Simulation summary

1. vanadium pentoxide in P1, triclinic: r2SCAN magnetic moment 0.0 μB per atom
2. Au3ScCl6 in P-31c, trigonal: r2SCAN+rVV10 magnetic moment 0.0 μB per atom
3. Li2LaAsI2 in I4/mmm, tetragonal: r2SCAN+rVV10 magnetic moment 0.0 μB per atom
4. Hg3TeS2 in Imm2, orthorhombic: r2SCAN+rVV10 magnetic moment 0.0 μB per atom
5. PtUO4 in C2/m, monoclinic: r2SCAN+D4 magnetic moment 0.0 μB per atom
6. RuMo2Se4 in P-1, triclinic: r2SCAN magnetic moment 0.0 μB per atom
7. Li2AgBr3 in P-3m1, trigonal: r2SCAN magnetic moment 0.0 μB per atom
8. Ca3Rh8B6 in Fmmm: r2SCAN magnetic moment 0.0 μB per atom
9. Pb3GeBr8 in R-3m, rhombohedral: vdW-DF3-opt2 magnetic moment 0.0 μB per atom
10. Li2Ca2MgTl5 in P4/mbm, tetragonal: r2SCAN magnetic moment 0.0 μB per atom
11. GaSn2Br4Cl in I4/mcm: r2SCAN magnetic moment 0.0 μB per atom
12. NaPo6Te2 in R-3, rhombohedral: r2SCAN magnetic moment 0.0 μB per atom
13. Li2TiBr6 in P-31m, trigonal: r2SCAN+rVV10 magnetic moment 0.0 μB per atom
14. KGaTe2 in I4/mcm, tetragonal: r2SCAN+rVV10 magnetic moment 0.0 μB per atom
15. CaSnSiS4 in Pnma, orthorhombic: r2SCAN magnetic moment 0.0 μB per atom
16. YCdSn in P4/nmm, tetragonal: r2SCAN magnetic moment 0.0 μB per atom
17. LiRhSe2 in R-3m, rhombohedral: r2SCAN magnetic moment 0.0 μB per atom
18. FeB-type hafnium monoboride in Pnma, orthorhombic: r2SCAN+rVV10 magnetic moment 0.0 μB per atom
19. RbZr4S8 in I4/m, tetragonal: r2SCAN+rVV10 magnetic moment 0.0 μB per atom
20. lithium hydroxide in P4/nmm, tetragonal: r2SCAN magnetic moment 0.0 μB per atom
21. anti-CdI2-type dititanium oxide: r2SCAN+rVV10 magnetic moment 0.0 μB per atom
22. sodium hexafluoroplumbate in P-31m, trigonal: r2SCAN magnetic moment 0.0 μB per atom
23. LiSmCu2P2 in P-3m1: r2SCAN (remark: 4f moments left out) magnetic moment 0.0 μB per atom
24. copper(II) sulfide in R3m, rhombohedral: PBEsol magnetic moment 0.0 μB per atom
25. KNbWO6 in Pnma, orthorhombic: r2SCAN magnetic moment 0.0 μB per atom
26. CaBN in Pnma, orthorhombic: r2SCAN magnetic moment 0.0 μB per atom
27. AlPO4 in Cc: r2SCAN+rVV10 magnetic moment 0.0 μB per atom
28. Li2PtSn in F-43m, cubic: r2SCAN magnetic moment 0.0 μB per atom
29. beryllium metaphosphate in Cc, monoclinic: r2SCAN+rVV10 magnetic moment 0.0 μB per atom
30. TlHS in Cmc21, orthorhombic: vdW-DF-cx magnetic moment 0.0 μB per atom
31. cubic sodium tetraselenophosphate: HSE06 magnetic moment 0.0 μB per atom
32. titanium monoantimonide in P6/mmm, hexagonal: r2SCAN magnetic moment 0.0 μB per atom